formula  symmetry  case  functional  remark  electron band mass [mₑ]  measured
ordered Mg₀.₂₅Zn₀.₇₅O  No. 156  -  DFT (LDA)  -  0.19  -
monoclinic lanthanum borate  -  uniaxial strain ε = -1% along [001]  PBE+D3  -  2.76  -
Ge5Si9  C2  -0.8% biaxial strain in the (001) plane  DFT (r2SCAN)  -  0.27  -
Cd₂SrPAs  No. 99  -  DFT (PBEsol)  -  0.23  -
Zn₆S₃Te₂Se  No. 157  -  revPBE+D3  -  0.17  -
InGaS2  P-6m2  -2.25% uniaxial strain along [1-100], other dimensions held  vdW-DF-cx  -  0.17  -
ordered Sn₀.₅Si₀.₂₅Ge₀.₂₅O₂  No. 47  -  DFT (r2SCAN)  -  0.25  -
cuprous oxide  No. 224  -  DFT (r2SCAN)  -  0.92  electron mass = 0.99 m_e (cuprite, polaron mass, before polaron correction)
TiSiC₂  No. 186  -  WC  -  0.67  -
21R-silicon carbide  No. 160  -  RPBE  -  0.52  SiC (alpha, wurtzite, P63mc): electron mass = 0.6 m_e (300 K)
Zr₃CaSr₂O₉  No. 123  at 4.5 GPa  DFT (r2SCAN)  -  0.51  -
Sb8Te3Se9  Pm  -  optB88-vdW  -  0.15  -
ordered PtS₀.₅Se₁.₅  -  2D form  DFT (PBEsol)  doubtful  0.35  -
TaPO₅  No. 15  keeping the VPO₅ lattice  DFT (r2SCAN)  -  0.90  -
TiSnPb₂O₆  No. 123  -  DFT (PBEsol)  doubtful: the differences between the cells may be largely numerical noise or rounding  0.72  -
ordered Cd₀.₅Hg₀.₅ClBr  No. 11  uniaxially strained by +1.6% along [010], zero transverse strain  PBE+D3(BJ)  -  0.35  -
ordered Al₀.₇₅Ga₀.₂₅P  No. 215  (111)-plane biaxial strain: -0.8%  DFT (PBEsol)  -  0.60  -
LaSbSc₂O₆  No. 155  at 8 GPa  DFT (PBEsol)  -  0.41  -
LaYAl2O6  I-42m  -3% uniaxial strain along [001]  optB86b-vdW  -  0.66  -
SnHfSi₂O₈  No. 143  at 4 GPa  DFT (r2SCAN)  -  0.85  -
SnTi₂O₆  No. 5  (001)-plane biaxial strain: +2%  DFT (PBEsol)  doubtful  1.60  -
ZnPb₂F₆  No. 139  at 2.5 GPa  r2SCAN+rVV10  -  0.79  -
HfZrGeSiO8  I-4  -  DFT (PBE)  -  1.63  -
Ga5P4As  Imm2  -  RPBE  -  0.09  -
GaB₃N₂P₂  No. 187  -  GFN1-xTB (tight binding)  doubtful: the gap is so narrow that the bands may be inverted  1.22  -
rock-salt cesium iodide  -  (001)-plane biaxial strain: +3%  DFT (PBE)  -  0.36  unstrained CsI (CsCl type, Pm-3m): electron mass = 0.96 m_e (polaron mass)
lithium carbonate  No. 12  -  DFT (PBEsol)  -  1.66  -
Y2GeSnO7  Cm  -0.75% biaxial strain in the (010) plane  DFT (PBE)  -  0.46  -
chalcopyrite ZnGeP2  I-42d  -3% biaxial strain in the (001) plane  AM05  -  0.32  -
CsLiZnF4  P4/mmm  at 4 GPa  DFT (r2SCAN)  -  0.56  -
ordered GaSe₀.₇₅S₀.₂₅  No. 156  (0001)-plane biaxial strain: -3%  r2SCAN+D3(BJ)  -  0.52  -
GaAlSe3  Cm  -  DFT (PBEsol)  -  0.17  -